DFT results

* Pd4Pt2Y2B (I4/mmm, no. 139), neutral B-site vacancy (VB), 36-atom cell, from the pure elements: HSE (remark: doubtful: it includes the strain energy of another functional's geometry) defect formation energy -0.14 eV